Simulation summary

* amorphous InGaZnO4 with a low mass density of 5.24 g cm⁻³, Zn atom (bonded to 4 O at 1.90 to 2.13 Å), defect-free, quenched sample 5: r²SCAN (remark: such values missed their lab check; a learned potential made the glass) quadrupole coupling C_Q of ⁶⁷Zn -20.4 MHz, field-gradient asymmetry η 0.69